Calculated properties

With DD-PBE0 on HSE06 geometries, we obtain for a defect pair of a nitrogen substitutional on oxygen and the oxygen vacancy in rutile SnO2 (charge +2, spin 1/2, about C2v symmetry, nucleus: Sn with 4 O at 1.96 to 2.04 Å and 1 N at 2.07 Å, 2.07 Å from the atom with the most spin, mean of 2 alike) (remark: the isotropic part lacks core polarization) an isotropic component of the tin-119 hyperfine tensor of 435 MHz and an anisotropic ¹¹⁹Sn hyperfine coupling constant b (A∥ = a + 2b) of 10.5 MHz.